Calculated properties

[CCSD(T)//ωB97X-D3(BJ)] addition channel of the gas-phase RuO₄ + CH₃OH reaction leading to RuO₂(OHCH₂O)(OH) (remark: not checked against measurements): 298 K reaction enthalpy = -167.6 kJ mol⁻¹
[RPBE//r²SCAN+rVV10] α-cristobalite SiO2(101) with 4.9 single silanols per nm², reaction O-Zr(C5H5)(NMe2)2* + O3 → O-Zr(C5H5)(NMe2)(NMeCH2-OOOH)* (oxidant's insertion; following O-H* + ZrCp(NMe2)3 → O-Zr(C5H5)(NMe2)2* + HNMe2; the grafted Zr is bonded to one O of the surface), 1.63 nm² cell (remark: not checked against measurements; a lower path may exist; one determinant describes ozone poorly): saddle-point energy relative to the separated reactants = 0.40 eV, energy barrier of the reverse step = 1.67 eV
[r²SCAN+rVV10] clean W(110), MoF6 adsorbed on a full inhibitor layer of acetic acid (bound by AcOH → C2H3O2* + ½ H2; 7.4 per nm²), 1.48 nm² supercell (remark: not checked against measurements; the adsorbed precursor is ionized, so this holds only at about one per cell): adsorption energy for molecular (undissociated) adsorption, negative if favourable = -1.72 eV
[r²SCAN on r²SCAN+rVV10 geometries] amorphous SiOₓ with x = 1.5 (modelled as Si44O66), reaction Si-O + H2O → Si-OH + H-O of one molecule with one Si-O bond, at one 1.63 Å bond picked for a low product, with the attacked Si bonded to 4 O, and the leaving O to 2 Si at an angle of 153° to the bond (remark: not checked against measurements; the glass is a bond-switching model): E(pre-reaction complex) − E(empty glass) − E(free molecule) = -0.45 eV
[harmonic transition-state theory on r²SCAN+rVV10//rev-vdW-DF2] *Co(CH₂CHCH₂)(CO) → *Co(CO) + *CH₂CHCH₂ on CoSi(100) (Co/Si-terminated, Si precoverage 12.8 nm⁻²), surface cell area 1.17 nm² (remark: the same calculation in rev-vdW-DF2 missed its lab check on clean surfaces' barriers; the surface itself rearranges; the layer rearranges into a higher form than its reference, and a lower one may exist; the slab's lower magnetic state isn't used): log10 of the forward rate coefficient in s⁻¹ at 200 °C = 1.4, log10 of the forward rate coefficient in s⁻¹ at 300 °C = 3.5, log10 of the forward rate coefficient in s⁻¹ at 400 °C = 5.0, base-10 logarithm of the per-site reverse rate constant in s⁻¹ at 300 °C and unit coverages = -3.4
[DD-PBE0 on HSE06 geometries] 4H-SiC (P6₃mc, No. 186), Cu(Si), 4H polytype, charge -2, spin 1/2, on the hexagonal site of Si, about Cs symmetry, nucleus: Cu with 4 C at 2.01 to 2.05 Å, part of the defect and with the most spin (remark: not checked against measurements): C_Q(⁶³Cu) = 76.1 MHz
[LDA] stack of α-In2Se3-type Ga2Se3 (fourfold side up), α-In2Se3-type Ga2Se3 (fourfold side down) and α-In2Se3-type Ga2Se3 (fourfold side down) (bottom to top) in AcBbA BcCaB CaAbC stacking, site order: bottom to top, uppercase = anion (remark: not checked against measurements; rough, as the gap is nearly or fully closed; the LDA lacks long-range dispersion): interlayer binding energy per interface = 9.81 meV Å⁻²
[r²SCAN-D4//ωB97X-D3(BJ)] gas-phase dissociative electron attachment e⁻ + SiMe2(nPr) → SiMe2 + nPr⁻ (remark: not checked against measurements): thermochemical threshold at 0 K = 2.82 eV
[ωB97M-V/SMD//B3LYP-D4 with no outer waters] [Ta(H₃SiO₄)(OH)₄(H₂O)] in aqueous solution, distorted octahedral, singlet, ligand bound by 1 O, protonated at O ×3; ligand, in any protonation state: silicate: IAO partial charge of Ta = 2.01 e, H₃SiO₄ ligand charge (IAO) = -0.50 e, sum of IAO atomic charges over the coordinated water molecule = 0.12 e, average IAO charge per hydroxide ligand = -0.41 e, partial charge on the most positive H atom from intrinsic atomic orbital analysis = 0.433 e
[detailed balance with unit sticking on optB88-vdW//rev-vdW-DF2] cyclo[C(CH2CH3)CH2CH2CHCHCH] adsorbed on Mo(321) (remark: the same calculation in rev-vdW-DF2 missed its lab check on binding energies): log10(k_des/s⁻¹) at 200 °C = -11.8, log10(k_des/s⁻¹) at 300 °C = -6.4, log10(k_des/s⁻¹) at 400 °C = -2.7
[r2SCAN] Ca- and Ta-codoped o-ZrO₂ (Pca2₁), Ca at 3.12% and Ta at 6.25% of the cation sublattice, zero external stress, single Zr₂₉Ta₂CaO₆₄ SQS cell, concerted ferroelectric switching by O migration across the cation layers via Pbcm (remark: not checked against measurements): switching barrier E_b = 141.7 meV per formula unit, total energy change on polarization reversal with the dopant configuration frozen = 0.1 meV per formula unit, spontaneous polarisation along c, taken as half the switched charge = 68.0 μC/cm2
[B2GP-PLYP-D3(BJ)//ωB97X-D3(BJ)] gaseous W(OMe)2, name: dimethoxotungsten (remark: not checked against measurements; the ion is at best metastable): anion vertical electron detachment energy (VEDE) = 0.81 eV
[r²SCAN+rVV10//rev-vdW-DF2] SiCl₃N(CH₃)₂* on Si-terminated Mo₃Si(110) (remark: the same calculation in rev-vdW-DF2 missed its lab check on binding energies; an adsorbed state has a lower form, perhaps behind a barrier): harmonic ΔG_ads at 200 °C, 10 Pa = 0.49 eV, harmonic ΔG_ads at 300 °C, 10 Pa = 0.76 eV, harmonic ΔG_ads at 400 °C, 10 Pa = 1.03 eV
[transition-state theory on RPBE//r²SCAN+rVV10] NiAl(110) with 6.5 Cl per nm² on its terrace, etch step *NiCl + *Cl → NiCl2(g) (the Ni is an adatom, and takes Cl from the terrace), 0.92 nm² surface cell (remark: not checked against measurements; the products lie above the transition state): log10(k/s⁻¹) for barrier crossing at 25 °C = 10.9, log10(k/s⁻¹) for barrier crossing at 250 °C = 11.6, log10(k/s⁻¹) for barrier crossing at 600 °C = 12.0
[transition-state theory on r²SCAN+rVV10] otherwise bare GaAs(110), reaction H* + H* → H2(g) (recombinative desorption) at two top atoms that surface each other across a trough (Ga-H and As-H), 1.35 nm² surface cell (remark: this method missed its lab check on barriers): log10(k/s⁻¹) at 400 °C = 8.5, log10(k/s⁻¹) at 550 °C = 9.3, log10(k/s⁻¹) at 700 °C = 9.9
[HSE06] cubic Dy₂O₃ (Ia3̄, No. 206), Hf(Dy), Wyckoff site 8a, coordination number 6 with O ligands, mean distance 2.28 Å, each chemical potential equal to the energy per atom of the pure element (remark: a lower state may be missing; a hybrid suits this metal reservoir poorly; the guest's 4f shell is frozen; not checked against measurements): formation energy ΔE_f with the Fermi level at the center of the bandgap = -1.03 eV, favoured charge state with the Fermi energy at the middle of the band gap = 1 e, charge-state +1 formation energy (E_F at the VB maximum) = -3.77 eV
[HSE06] alpha-Si₃N₄ (P31c, No. 159), Au(Si), 6c site, 4-fold coordinated by nitrogen, average site–N distance 1.74 Å (remark: spin-orbit coupling matters here, and is left out; less sure for a partly filled d or f shell; the carriers may be the host's own; a charge may not be stable; the host's gap may be too narrow): (3+/+) defect level above the top of the valence band = 0.35 eV, (3+/+) defect level below the bottom of the conduction band = 5.78 eV
[RPBE//rev-vdW-DF2] reaction CH3C* → CH3* + C* on Si-terminated HfSi(210) (axes b < c < a): forward activation barrier from the adsorbed reactant = 2.01 eV
[binary-encounter-Bethe (BEB) theory on Hartree-Fock orbitals with an ωB97M-V threshold] gaseous CH3C≡CH, name: propyne (remark: not checked against measurements): electron-impact total ionization cross section (TICS) at 12 eV = 0.439 Å², electron-impact total ionization cross section (TICS) at 15 eV = 1.19 Å², electron-impact total ionization cross section (TICS) at 20 eV = 2.59 Å², electron-impact total ionization cross section (TICS) at 30 eV = 4.82 Å², electron-impact total ionization cross section (TICS) at 50 eV = 6.68 Å², electron-impact total ionization cross section (TICS) at 70 eV = 7.05 Å²
[RPBE] a single Ru adatom on Cu(100) with Mo in a quarter of its top layer (remark: not checked against measurements; the added element's arrangement is assumed): surface exchange barrier = 0.737 eV
[rev-vdW-DF2] (CH3)2NNH2 adsorbed on Ir(111) precovered with 11.6 F per nm², 1.03 nm² cell (remark: this method missed its lab check on clean surfaces): binding energy to the surface (negative if bound) = -3.93 eV, change in adsorption energy relative to the clean surface (positive = weaker binding) = -2.09 eV
[optB88-vdW//r²SCAN+rVV10] hydroxylated ZrO₂(1̄11) in the monoclinic phase, with 4.5 bridging OH/nm², reaction O-H* + Ru(EtCp)2 → O-Ru(EtCp)* + EtCpH (Ru(EtCp)2 = bis(ethylcyclopentadienyl)ruthenium) at a full inhibitor layer of butanal (bound by butanal + H* → C4H9O*; 3.0 per nm²), less one molecule per cell,, 1.33 nm² supercell (remark: not checked against measurements): reaction energy to the adsorbed products, relative to the separated reactants = 0.87 eV
[ωB97M-V/C-PCM//B3LYP-D4] aqueous cleavage of the Si-N bond of Si(SiH3)(NH2)2-NHSiH3 (a cluster model of silicon-rich nitride) by H3PO4, 3 extra explicit H2O, [etchant] = 1 M, associative alternative to the lowest pathway found (remark: this method missed its lab check; rough, as a constrained structure stands in for a saddle; ωB97M-V's Si-N barriers are far below those from measured etch rates): ΔG‡ at 25 °C (maximum rise in G from the reactants or any prior minimum) = 93.1 kJ mol⁻¹
[HSE06] Si, C(Si)–Zn(Si) center, charge -1, spin 1/2, about Cs symmetry, nucleus: C with 3 Si at 1.93 to 1.94 Å and 1 Zn at 2.12 Å, part of the defect, 3.99 Å from the atom with the most spin: principal ¹³C hyperfine coupling constant of smallest magnitude = -0.99 MHz, ¹³C hyperfine principal value A_2 (intermediate in magnitude) = -4.17 MHz, A(¹³C) principal value (largest in magnitude) = -4.50 MHz, core-polarization contribution to the ¹³C isotropic hyperfine coupling constant = -0.72 MHz